Relaxed structures from a DFT study of interstitial H near the interface of SiO2 on GaN(1-100)

They can include metastable forms and reference structures, such as a clean host or a free molecule. Learned potentials proposed many of the starting structures, and made any amorphous part.

A periodic cell (Ga80H5N80O70Si35, net moment 1 μB), relaxed in r2SCAN:
270
Lattice="12.7344 0 0 0 10.3688 0 -0.7418 0.9081 25.2844" pbc="T T T"
N 10.889 4.712 0.404
Ga 10.903 2.738 0.576
N 4.567 4.854 0.611
Ga 10.929 7.943 0.63
Ga 1.389 8.053 0.6
N 10.852 9.897 0.62
N 1.464 10.043 0.585
Ga 1.4 2.806 0.666
N 7.707 4.621 0.685
N 1.391 4.759 0.651
Ga 7.737 8.027 0.672
Ga 4.59 2.897 0.784
Ga 4.546 8.076 0.788
N 4.619 10.029 0.807
Ga 7.731 2.709 0.929
N 7.696 9.996 0.882
Ga 12.518 0.247 1.476
Ga 9.333 5.373 1.531
Ga 12.478 5.433 1.456
N 12.509 2.197 1.555
Ga 6.164 5.439 1.636
Ga 2.963 5.491 1.579
N 9.339 7.321 1.606
N 12.543 7.385 1.571
Ga 9.347 0.22 1.7
Ga 2.984 0.295 1.676
N 2.979 2.245 1.664
N 9.404 2.164 1.708
N 2.918 7.432 1.659
N 6.156 7.382 1.661
Ga 6.146 0.279 1.816
N 6.109 2.217 1.813
N 12.501 4.794 3.332
Ga 12.508 2.832 3.396
N 2.966 4.819 3.417
N 9.344 4.783 3.401
Ga 9.346 7.98 3.443
Ga 12.526 8.016 3.406
N 12.524 9.98 3.354
Ga 9.37 2.831 3.502
Ga 2.963 2.864 3.485
N 6.146 4.812 3.475
Ga 2.936 8.035 3.486
Ga 6.149 8.01 3.498
N 9.348 9.938 3.503
N 2.962 9.992 3.481
Ga 6.144 2.863 3.588
N 6.141 9.959 3.588
Ga 1.347 5.438 4.323
Ga 10.942 5.429 4.328
Ga 7.764 0.239 4.427
Ga 10.96 0.233 4.358
Ga 1.348 0.259 4.352
Ga 4.535 0.258 4.44
N 1.353 2.214 4.36
N 4.532 2.212 4.439
N 7.771 2.197 4.425
N 10.959 2.189 4.392
Ga 7.763 5.432 4.369
Ga 4.541 5.453 4.384
N 1.351 7.389 4.394
N 4.533 7.397 4.406
N 7.753 7.375 4.387
N 10.953 7.378 4.365
Ga 1.359 2.843 6.2
Ga 7.761 2.842 6.248
Ga 10.939 2.841 6.217
N 1.36 4.798 6.174
N 4.553 4.803 6.221
N 7.755 4.794 6.21
N 10.935 4.796 6.181
Ga 1.366 8.025 6.231
Ga 4.535 8.026 6.249
Ga 7.741 8.021 6.219
Ga 10.95 8.018 6.209
N 1.364 9.981 6.193
N 7.747 9.972 6.247
N 10.945 9.972 6.2
Ga 4.547 2.85 6.256
N 4.538 9.976 6.256
N 2.946 2.2 7.13
N 6.158 2.205 7.144
N 12.516 2.199 7.138
Ga 2.945 5.438 7.123
Ga 6.16 5.437 7.13
Ga 9.352 5.432 7.128
Ga 12.516 5.437 7.129
N 6.138 7.387 7.142
N 9.344 7.381 7.1
Ga -0.21 10.612 7.135
Ga 2.941 10.614 7.147
Ga 6.143 10.617 7.142
Ga 9.351 10.62 7.121
N 9.352 2.206 7.158
N -0.202 7.387 7.178
N 2.944 7.39 7.191
Ga 9.334 8.034 8.919
N 9.334 9.99 8.948
Ga -0.221 2.846 8.962
Ga 2.957 2.837 8.953
Ga 6.163 2.849 8.972
Ga 9.337 2.853 8.996
N -0.219 4.8 8.973
N 2.953 4.795 8.955
N 6.17 4.802 8.97
N 9.351 4.797 8.975
Ga -0.193 8.019 9.037
Ga 6.127 8.025 8.979
N -0.214 9.97 8.968
N 2.95 9.967 8.977
N 6.138 9.975 8.965
Ga 2.946 8.022 9.053
N 1.367 2.166 9.844
N 4.565 2.188 9.847
N 7.748 7.374 9.826
N 10.901 7.373 9.835
N 7.739 2.224 9.932
N 10.93 2.231 9.915
Ga 1.369 5.447 9.902
Ga 4.558 5.444 9.856
Ga 7.769 5.423 9.91
Ga 10.93 5.431 9.927
Ga 1.37 10.568 9.92
Ga 4.545 10.597 9.893
Ga 7.731 10.638 9.854
Ga 10.926 10.644 9.853
N 4.547 7.394 9.968
N 1.386 7.39 10.083
Ga 1.39 2.845 11.623
Ga 4.563 2.842 11.646
Ga 7.77 8.051 11.61
Ga 10.932 8.067 11.643
N 1.39 4.802 11.703
N 4.584 4.798 11.658
N 1.383 9.906 11.748
N 4.535 9.967 11.716
N 7.716 9.997 11.657
N 10.894 10.022 11.658
Ga 10.951 2.847 11.765
Ga 7.72 2.852 11.791
N 7.807 4.791 11.772
N 10.941 4.818 11.797
Ga 4.6 8.03 11.835
Ga 1.423 7.987 12.038
N 2.966 2.22 12.512
N -0.157 2.109 12.594
N 9.337 2.178 12.639
Ga 3.024 5.408 12.641
Ga 6.169 5.393 12.625
N 6.271 7.342 12.602
N 9.321 7.432 12.585
Ga -0.236 10.504 12.63
Ga 9.31 10.613 12.584
N 6.102 2.156 12.71
Ga 2.958 10.605 12.708
Ga 6.134 10.559 12.654
Ga -0.178 5.282 12.773
Ga 9.362 5.46 12.79
N 3.199 7.369 13.104
N 0.38 7.019 13.471
H 9.356 2.471 13.618
H 1.096 6.653 14.117
Si 0.047 2.673 14.241
Si 2.905 2.861 14.154
O 5.99 4.442 14.164
O 2.856 4.454 14.153
Si 6.415 7.971 14.249
Si 9.264 8.166 14.195
O 6.139 9.546 14.177
O -0.271 9.558 14.197
O 9.248 9.762 14.171
H 2.871 10.264 14.182
Si 5.776 2.867 14.311
O -0.215 4.245 14.271
O 9.458 5.034 14.572
Si 12.196 8.052 14.632
O 1.535 2.255 14.772
O 4.296 2.378 14.812
O 10.64 7.643 14.845
Si 3.693 7.52 14.887
O 7.881 7.604 14.861
O 5.263 7.095 14.983
O 11.687 1.822 15.068
O 6.723 2.215 15.41
O 3.755 8.969 15.668
O 2.807 6.551 15.846
O 0.09 7.542 16.006
Si 9.411 4.727 16.153
O 10.414 3.521 16.543
Si 11.388 2.265 16.591
O 7.952 4.182 16.57
Si 7.291 2.746 16.823
O 8.239 1.499 17.152
O 9.749 5.891 17.236
O 0.056 2.695 17.258
Si 3.916 9.236 17.276
O 10.776 1.035 17.432
Si 2.776 6.515 17.496
Si 0.075 7.734 17.604
O 2.779 10.347 17.606
O 0.321 9.323 17.779
O 6.273 2.988 18.036
O 3.668 7.782 17.958
O 5.283 9.717 18.023
O 3.423 5.178 18.129
O 1.274 6.734 18.061
Si 9.351 1.069 18.198
O 11.468 7.382 18.402
Si 1.484 10.118 18.55
Si 10.115 6.54 18.67
Si 0.444 2.602 18.822
O 9.038 9.989 18.757
O 1.581 3.666 19.104
O 0.965 1.124 19.171
O 8.882 7.471 19.15
O 4.092 2.832 19.289
Si 3.094 4.097 19.303
O 9.383 2.209 19.351
Si 5.684 2.608 19.481
Si 5.641 9.905 19.622
O 11.911 2.979 19.724
O 1.91 9.115 19.71
Si 8.555 8.894 19.825
O 6.028 1.085 19.853
O 10.413 5.562 19.947
O 6.949 9.034 20.052
Si 10.592 2.381 20.419
O 4.36 9.596 20.584
O 6.294 3.494 20.698
O 3.207 4.695 20.79
O 10.947 0.896 20.915
O 3.307 7.259 20.869
Si 2.958 8.815 20.872
O 8.162 5.304 21.177
O 5.508 5.926 21.226
O 9.448 9.094 21.181
Si 9.758 5.045 21.343
O 10.085 3.462 21.502
Si 6.663 4.824 21.533
Si 3.905 5.935 21.509
O 12.079 8.973 21.768
Si 10.737 9.905 21.766
O 2.086 9.138 22.182
O 10.356 5.743 22.712
Si 0.592 9.281 22.794
O 3.486 5.832 23.081
O 0.318 10.87 23.107
O 6.644 4.686 23.157
O 10.529 10.438 23.273
O 2.631 0.914 23.824
O 8.213 11.054 23.8
O 8.264 6.589 23.916
O 5.43 11.094 23.868
Si 9.87 6.465 24.091
O 5.629 6.847 24.13
Si 1.095 1.299 24.246
Si 6.884 5.859 24.239
O 0.538 8.42 24.156
Si 9.749 1.044 24.259
O 10.096 2.609 24.346
O 0.78 2.862 24.346
O 10.422 7.934 24.344
Si 4.035 6.648 24.353
H 7.06 8.74 24.449
Si 6.865 1.185 24.525
Si 4.033 1.323 24.482
O 4.081 2.919 24.525
O 3.471 8.128 24.503
O 6.97 2.758 24.646
H 0.68 6.01 24.971

A periodic cell (Ga80H5N80O70Si35, charge +1), relaxed in HSE06:
270
Lattice="12.7344 0 0 0 10.3688 0 -0.7418 0.9081 25.2844" pbc="T T T"
N 10.893 4.707 0.44
Ga 10.899 2.731 0.605
N 4.573 4.829 0.633
Ga 1.388 8.045 0.604
N 1.454 10.035 0.604
Ga 1.398 2.794 0.69
N 7.717 4.61 0.711
N 1.391 4.746 0.676
Ga 10.929 7.94 0.662
Ga 7.732 8.014 0.701
N 10.845 9.893 0.651
Ga 4.588 2.872 0.804
Ga 4.546 8.048 0.795
N 4.614 10.004 0.829
Ga 7.725 2.694 0.943
N 7.69 9.981 0.911
Ga 12.514 0.239 1.498
Ga 12.482 5.426 1.48
N 12.505 2.188 1.579
Ga 9.335 5.364 1.556
Ga 2.966 5.477 1.591
N 9.339 7.312 1.632
N 12.548 7.379 1.593
Ga 9.338 0.211 1.724
Ga 2.98 0.278 1.69
N 2.976 2.228 1.686
N 9.396 2.155 1.73
Ga 6.166 5.421 1.653
N 2.916 7.418 1.669
N 6.152 7.364 1.687
Ga 6.139 0.263 1.836
N 6.106 2.202 1.836
Ga 12.503 2.822 3.415
N 2.965 4.808 3.435
N 9.34 4.774 3.428
N 12.499 4.786 3.357
Ga 12.526 8.008 3.425
N 12.519 9.972 3.378
Ga 9.361 2.821 3.521
Ga 2.96 2.852 3.501
N 6.145 4.799 3.497
Ga 2.935 8.022 3.495
Ga 6.149 7.996 3.52
Ga 9.343 7.971 3.466
N 9.342 9.929 3.528
N 2.957 9.98 3.5
Ga 6.14 2.849 3.606
N 6.138 9.946 3.612
Ga 1.347 5.428 4.335
Ga 10.938 5.419 4.344
Ga 1.345 0.248 4.367
Ga 7.759 0.226 4.449
Ga 10.954 0.223 4.376
N 1.349 2.205 4.38
N 7.765 2.185 4.45
N 10.952 2.18 4.412
Ga 4.539 5.44 4.397
Ga 7.759 5.421 4.388
N 1.35 7.379 4.413
N 4.531 7.385 4.425
N 7.754 7.365 4.421
N 10.95 7.369 4.39
Ga 4.53 0.245 4.454
N 4.528 2.2 4.46
Ga 1.353 2.835 6.211
Ga 10.929 2.829 6.23
N 1.356 4.791 6.193
N 4.548 4.795 6.242
N 7.748 4.784 6.235
N 10.926 4.786 6.203
Ga 1.362 8.018 6.242
Ga 10.945 8.009 6.226
N 1.358 9.974 6.213
N 10.939 9.963 6.224
Ga 4.54 2.841 6.27
Ga 7.752 2.83 6.266
Ga 4.535 8.017 6.26
Ga 7.746 8.009 6.251
N 4.534 9.967 6.275
N 7.745 9.961 6.277
N 2.938 2.196 7.149
Ga 2.941 5.433 7.132
Ga 6.152 5.427 7.145
Ga 9.343 5.422 7.141
Ga 12.51 5.428 7.132
Ga 9.35 10.605 7.147
Ga 12.517 10.605 7.146
N 6.149 2.196 7.168
N 9.343 2.192 7.181
N 12.508 2.192 7.151
N -0.209 7.379 7.2
N 2.942 7.385 7.202
N 6.137 7.377 7.167
N 9.354 7.373 7.154
Ga 2.937 10.609 7.157
Ga 6.137 10.606 7.156
Ga -0.236 2.837 8.965
Ga 2.946 2.837 8.963
Ga 6.147 2.838 8.989
Ga 9.323 2.833 9.009
N -0.23 4.795 8.984
N 2.943 4.796 8.974
N 6.155 4.792 8.996
N 9.336 4.785 8.995
Ga -0.19 8.021 9.041
Ga 2.945 8.027 9.048
Ga 6.128 8.017 8.995
Ga 9.355 8.02 8.974
N -0.218 9.968 8.987
N 2.942 9.972 8.993
N 6.129 9.967 8.986
N 9.336 9.974 8.987
N 1.35 2.182 9.859
N 4.549 2.188 9.873
N 10.917 2.203 9.928
Ga 4.545 5.443 9.871
Ga 7.749 5.408 9.916
Ga 10.92 5.421 9.909
Ga 1.36 5.46 9.891
N 7.753 7.358 9.859
N 10.941 7.371 9.944
Ga 1.365 10.585 9.925
Ga 4.535 10.595 9.906
Ga 7.721 10.625 9.864
Ga 10.93 10.61 9.89
N 7.723 2.215 9.957
N 4.537 7.393 9.979
N 1.387 7.404 10.078
Ga 1.356 2.87 11.627
Ga 7.747 8.042 11.632
Ga 4.531 2.844 11.667
Ga 10.914 2.842 11.747
N 1.348 4.835 11.711
N 4.549 4.802 11.682
N 4.514 9.966 11.736
N 7.703 9.981 11.669
N 10.93 9.962 11.714
Ga 7.686 2.819 11.815
N 7.773 4.771 11.813
N 10.9 4.801 11.782
Ga 4.562 8.032 11.833
Ga 10.954 8.022 11.753
N 1.367 9.948 11.757
Ga 1.407 8.03 11.997
N 2.92 2.241 12.523
N 9.32 2.147 12.637
N -0.201 2.163 12.613
Ga 2.976 5.433 12.639
N 6.238 7.33 12.602
N 9.312 7.418 12.641
Ga 9.306 10.58 12.576
N 6.067 2.138 12.74
Ga -0.206 5.402 12.69
Ga 6.12 5.377 12.659
Ga 9.338 5.475 12.687
Ga 6.117 10.541 12.67
Ga -0.221 10.552 12.678
Ga 2.941 10.626 12.721
N -0.254 7.341 12.901
N 3.09 7.385 13.086
H 9.353 2.391 13.625
O 2.823 4.481 14.14
Si -0.031 2.777 14.232
Si 2.85 2.898 14.151
O -0.384 4.364 14.229
O 5.999 4.399 14.19
Si 6.364 7.952 14.247
Si 9.202 8.182 14.247
O 6.116 9.524 14.189
O 9.143 9.769 14.175
H 2.843 10.309 14.208
Si 5.718 2.836 14.343
O -0.275 9.636 14.261
Si 12.13 8.095 14.507
H 10.833 4.756 14.577
O 9.852 4.971 14.682
O 1.444 2.381 14.769
O 4.22 2.394 14.819
O 5.194 7.07 14.928
Si 3.621 7.499 14.868
O 7.828 7.555 14.867
O 10.586 7.742 14.926
O 11.598 1.971 15.085
O 6.578 2.128 15.483
O 3.696 8.928 15.666
O 2.811 6.474 15.805
O 0.138 7.413 15.755
O 8.018 4.053 16.29
Si 9.48 4.654 16.327
Si 11.45 2.234 16.671
Si 7.31 2.691 16.792
O 10.557 3.571 16.789
O 8.317 1.493 17.087
O 0.158 2.551 17.284
Si 3.9 9.153 17.279
O 10.799 0.986 17.438
O 9.547 5.848 17.367
Si 2.767 6.416 17.436
Si 0.087 7.603 17.379
O 0.39 9.17 17.613
O 2.788 10.269 17.659
O 1.229 6.587 17.906
O 3.638 7.686 17.927
O 5.287 9.617 17.993
O 6.475 3.073 18.099
O 3.388 5.079 18.076
Si 9.371 1.071 18.203
O 11.458 7.29 18.162
Si 1.462 9.943 18.529
Si 10.124 6.573 18.706
O 8.981 10.037 18.804
Si 0.51 2.432 18.862
O 0.87 0.903 19.189
O 1.719 3.397 19.152
O 8.94 7.539 19.19
O 9.439 2.245 19.313
O 4.264 2.901 19.34
Si 3.149 4.051 19.312
Si 5.834 2.613 19.511
Si 5.628 9.886 19.584
O 6.093 1.051 19.745
O 11.982 2.917 19.718
O 1.883 8.909 19.666
Si 8.53 8.932 19.875
O 10.489 5.652 19.995
O 6.916 9.006 20.066
Si 10.63 2.394 20.412
O 4.298 9.668 20.501
O 3.149 4.765 20.746
O 6.473 3.397 20.774
O 10.911 0.912 20.941
Si 2.954 8.807 20.856
O 3.465 7.309 20.991
O 8.217 5.323 21.177
O 5.533 5.787 21.228
O 9.409 9.141 21.229
Si 9.812 5.083 21.366
O 10.151 3.503 21.472
Si 3.942 5.903 21.536
Si 6.749 4.774 21.57
O 12.052 8.996 21.782
Si 10.716 9.93 21.803
O 2.056 9.19 22.127
O 10.376 5.746 22.758
Si 0.582 9.305 22.79
O 3.519 5.763 23.102
O 0.308 10.887 23.117
O 6.752 4.677 23.189
O 10.525 10.451 23.309
O 8.205 11.041 23.837
O 2.621 0.892 23.855
O 5.42 11.064 23.895
O 8.285 6.618 23.968
Si 9.888 6.468 24.135
O 5.638 6.807 24.136
O 0.564 8.442 24.148
Si 9.734 1.043 24.296
Si 1.089 1.293 24.267
Si 6.917 5.859 24.269
O 10.071 2.607 24.377
O 0.781 2.854 24.373
Si 4.048 6.604 24.368
O 10.454 7.926 24.387
Si 4.024 1.297 24.506
O 4.071 2.889 24.55
O 3.479 8.079 24.517
H 7.033 8.728 24.471
Si 6.851 1.162 24.553
O 6.934 2.732 24.671
H 0.677 5.989 24.995

A periodic cell (Ga80H5N80O70Si35, net moment 1 μB), relaxed in HSE06:
270
Lattice="12.7344 0 0 0 10.3688 0 -0.7418 0.9081 25.2844" pbc="T T T"
N 10.875 4.71 0.501
Ga 10.886 2.734 0.613
N 4.565 4.823 0.603
Ga 1.375 8.056 0.588
N 1.44 10.047 0.583
Ga 1.384 2.804 0.671
N 7.708 4.613 0.697
N 1.372 4.756 0.656
Ga 10.92 7.95 0.662
Ga 4.534 8.038 0.748
Ga 7.722 8.015 0.682
N 10.829 9.903 0.661
Ga 4.578 2.873 0.784
N 4.603 10 0.8
Ga 7.711 2.698 0.932
N 7.679 9.981 0.893
Ga 12.505 0.25 1.493
Ga 12.477 5.44 1.491
N 12.499 2.197 1.568
Ga 6.152 5.425 1.629
Ga 9.313 5.375 1.571
Ga 2.956 5.484 1.558
N 9.324 7.323 1.619
N 2.908 7.426 1.636
N 12.542 7.394 1.585
Ga 9.319 0.22 1.721
Ga 2.97 0.284 1.665
N 2.964 2.235 1.66
N 9.378 2.161 1.722
N 6.136 7.367 1.655
Ga 6.124 0.265 1.813
N 6.092 2.204 1.817
Ga 12.494 2.838 3.406
N 2.951 4.822 3.399
N 9.325 4.786 3.424
N 12.492 4.8 3.35
Ga 12.517 8.026 3.415
N 12.509 9.988 3.364
Ga 9.348 2.834 3.513
Ga 2.947 2.866 3.476
N 6.131 4.81 3.468
Ga 2.925 8.035 3.466
Ga 6.134 8.007 3.492
Ga 9.329 7.987 3.454
N 9.328 9.942 3.518
N 2.944 9.992 3.471
Ga 6.125 2.861 3.586
N 6.125 9.956 3.587
Ga 1.337 0.266 4.35
Ga 1.342 5.446 4.319
Ga 10.928 5.437 4.333
Ga 7.742 0.241 4.433
Ga 10.942 0.241 4.363
Ga 4.515 0.26 4.429
N 1.342 2.221 4.359
N 4.512 2.214 4.432
N 7.749 2.2 4.427
N 10.943 2.197 4.392
Ga 7.74 5.436 4.371
Ga 4.522 5.455 4.366
N 1.344 7.397 4.388
N 4.517 7.4 4.391
N 7.737 7.38 4.393
N 10.939 7.387 4.367
Ga 1.343 2.858 6.196
Ga 4.524 2.861 6.245
Ga 7.74 2.851 6.246
Ga 10.921 2.852 6.215
N 1.348 4.813 6.164
N 4.527 4.814 6.199
N 7.734 4.804 6.204
N 10.919 4.807 6.176
Ga 1.352 8.041 6.221
Ga 4.518 8.038 6.231
Ga 7.732 8.03 6.227
Ga 10.934 8.032 6.208
N 1.346 9.996 6.188
N 4.516 9.987 6.243
N 10.929 9.985 6.201
N 7.733 9.981 6.252
Ga 2.923 0.265 7.136
Ga 6.121 0.26 7.127
Ga 9.338 0.26 7.126
Ga 12.507 0.262 7.129
N 2.926 2.219 7.127
N 6.133 2.215 7.129
N 9.335 2.215 7.149
N 12.501 2.216 7.13
Ga 6.13 5.45 7.103
Ga 9.333 5.444 7.113
Ga 2.93 5.455 7.111
Ga 12.502 5.453 7.11
N 6.119 7.4 7.125
N 9.341 7.396 7.119
N 2.929 7.408 7.172
N 12.515 7.405 7.17
Ga 2.934 2.866 8.949
N -0.234 4.825 8.944
N 2.93 4.823 8.943
N 6.126 4.816 8.927
N 9.33 4.813 8.946
Ga 9.343 8.046 8.948
N 6.109 9.99 8.945
Ga -0.245 2.869 8.953
Ga 6.136 2.866 8.954
Ga 9.319 2.863 8.986
Ga 6.11 8.042 8.96
Ga -0.205 8.05 9.02
Ga 2.929 8.053 9.025
N -0.228 9.998 8.96
N 2.926 9.999 8.963
N 9.328 9.999 8.955
N 1.342 2.215 9.847
N 4.542 2.214 9.841
Ga 4.538 5.463 9.842
N 7.732 7.39 9.805
Ga 7.705 10.649 9.826
N 7.713 2.23 9.898
N 10.912 2.234 9.906
Ga 7.726 5.436 9.852
Ga 1.346 5.487 9.872
Ga 10.909 5.45 9.889
N 4.522 7.415 9.938
N 10.928 7.406 9.909
Ga 1.352 10.618 9.906
Ga 4.522 10.623 9.874
Ga 10.92 10.645 9.868
N 1.371 7.435 10.047
Ga 1.349 2.913 11.625
Ga 4.536 2.873 11.643
N 4.539 4.829 11.647
Ga 7.732 8.06 11.59
N 7.68 10.008 11.622
Ga 10.917 2.901 11.74
N 7.709 4.793 11.667
N 10.909 4.841 11.721
N 1.337 4.877 11.684
Ga 10.922 8.053 11.727
N 1.352 9.982 11.732
N 4.498 9.989 11.69
N 10.924 10.003 11.685
Ga 7.681 2.865 11.753
Ga 4.547 8.053 11.796
Ga 1.38 8.061 11.973
N 2.929 2.263 12.498
Ga 9.287 10.625 12.525
N -0.2 2.209 12.621
N 9.309 2.187 12.584
Ga 2.96 5.449 12.601
Ga 6.134 5.386 12.613
N 6.215 7.351 12.563
N 9.285 7.484 12.588
Ga -0.235 10.614 12.649
Ga 6.104 10.568 12.626
N 6.077 2.16 12.699
Ga -0.249 5.435 12.692
Ga 2.935 10.652 12.687
Ga 9.278 5.423 12.752
N -0.277 7.397 12.889
N 3.062 7.412 13.038
H 9.314 2.459 13.568
Si 2.906 2.911 14.133
O 2.942 4.493 14.108
O 6.034 9.546 14.141
O 9.089 9.84 14.131
Si 0.032 2.859 14.238
O -0.169 4.438 14.207
O 6.069 4.411 14.163
Si 6.318 7.978 14.205
Si 9.146 8.249 14.171
O -0.282 9.717 14.242
H 2.86 10.316 14.171
Si 5.778 2.85 14.316
Si 12.107 8.182 14.475
O 1.507 2.399 14.764
O 4.281 2.395 14.794
Si 3.571 7.507 14.81
O 7.786 7.638 14.834
O 5.146 7.086 14.885
O 10.546 7.863 14.89
O 11.68 2.089 15.144
O 6.66 2.123 15.433
O 10.008 5.42 15.481
H 10.382 6.307 15.558
O 2.698 6.487 15.705
O 3.633 8.912 15.654
O 0.066 7.54 15.776
O 8.55 3.532 16.312
Si 11.609 2.172 16.75
Si 7.424 2.5 16.786
Si 9.733 4.504 16.765
O 11.021 3.615 17.143
O 10.703 0.951 17.273
O 8.072 1.121 17.282
Si 2.651 6.346 17.326
Si 3.804 9.057 17.274
O 0.339 2.095 17.41
Si -0.062 7.523 17.399
O 2.619 10.085 17.68
O 1.124 6.517 17.842
O 3.207 4.951 17.902
O 3.594 7.551 17.86
O 0.176 9.035 17.918
O 6.575 3.13 18.006
O 11.256 7.038 18
O 5.177 9.565 17.988
O 9.316 5.32 18.081
Si 9.376 0.936 18.187
Si 1.401 9.738 18.689
Si 10.072 6.446 18.943
O 9.236 9.906 18.908
Si 0.624 2.193 19
O 9.493 2.167 19.247
O 1.831 3.175 19.282
Si 3.139 4.076 19.265
O 8.902 7.466 19.344
Si 5.947 2.687 19.433
O 4.407 3.113 19.381
Si 5.603 9.936 19.532
O 0.952 11.058 19.489
O 6.07 1.101 19.61
O 1.982 8.654 19.716
O 12.062 2.767 19.756
Si 8.541 8.905 19.948
O 6.923 9.091 20.016
O 10.689 5.821 20.308
Si 10.648 2.328 20.383
O 4.286 9.784 20.49
O 3.076 5.012 20.574
O 6.678 3.349 20.725
Si 3.036 8.819 20.919
O 10.846 0.865 20.987
O 8.318 5.318 21.249
O 5.575 5.645 21.172
O 3.767 7.446 21.226
O 10.192 3.461 21.427
O 9.345 9.102 21.356
Si 9.904 5.048 21.496
Si 4.01 5.909 21.514
Si 6.846 4.722 21.559
O 12.035 8.981 21.795
Si 10.681 9.892 21.856
O 2.055 9.235 22.116
Si 0.578 9.321 22.775
O 10.427 5.591 22.942
O 3.56 5.671 23.07
O 0.296 10.903 23.095
O 6.795 4.659 23.18
O 10.538 10.424 23.367
O 2.608 0.908 23.835
O 8.204 11.05 23.824
O 5.413 11.066 23.873
O 8.299 6.621 23.976
O 5.643 6.785 24.092
O 0.572 8.458 24.132
Si 1.075 1.306 24.248
Si 9.892 6.444 24.209
Si 9.728 1.047 24.307
Si 6.93 5.852 24.253
Si 4.051 6.568 24.324
O 10.061 2.612 24.378
O 0.768 2.867 24.352
O 10.469 7.906 24.406
Si 6.844 1.161 24.538
Si 4.016 1.301 24.484
O 4.069 2.891 24.528
O 3.475 8.042 24.475
H 7.018 8.73 24.45
O 6.921 2.731 24.662
H 0.645 6.001 24.975
